First-principles data

Within optB88-vdW//r2SCAN+rVV10, pyridine adsorbed on amorphous TiO2 with 4.1 OH per nm² (1.46 nm² cell) (remark: not checked against measurements; one patch of a glass that a learned potential made) is found to have an adsorption energy for molecular (undissociated) adsorption, negative if favourable of -1.40 eV. Si3Ge (P-4m2) with N on 12.5% of the Ge sites (1.5×10²¹ cm⁻³) (ordered alloy, periodic array of neutral dopants, at the undoped r2SCAN lattice, site symmetry m, no spin-orbit coupling) was studied in LAK on r2SCAN geometries (remark: not checked against measurements; another form is close in energy, and other methods may prefer it), where its shift ΔE of the lowest CBM-derived majority-spin level upon doping equals -1.392 eV, its spectral weight of the lowest sublevel of the split conduction band edge (majority spin) equals 14 %, its energy shift upon doping of the second-lowest majority-spin level of the split conduction band minimum equals -0.800 eV, its spectral weight of the second-lowest level into which the conduction band edge splits (majority spin) equals 7 %, its shift on doping of the third-lowest level into which the conduction band edge splits (majority spin) equals 0.087 eV and its spectral weight of the third-lowest level into which the conduction band edge splits (majority spin) equals 51 %.